Within r2SCAN+rVV10, Ga2S [P-3m1] is found to have a formation energy of -0.27 eV per atom.